r²SCAN gives an In atom (bonded to 6 O; 3.56 Å from the defect) at an O vacancy holding one H (charge +1; as H on metal; the missing O was bonded to 1 In, 1 Ga and 2 Zn; nearest metals Ga at 2.0 Å, Zn at 2.2 Å, Zn at 2.4 Å, In at 3.0 Å and Ga at 3.1 Å) in InGaZnO4 in the amorphous state (remark: not checked against measurements; a learned potential made the glass; without the cell's charged background, about 0.2 eV higher per unit of positive charge; with the core hole its sign may differ) an In 1s BE shift (initial state only) vs. mean In BE of the defect-free film of -0.15 eV and a ΔEB(In 1s, initial state) with respect to the same site in the defect-free cell of -0.09 eV.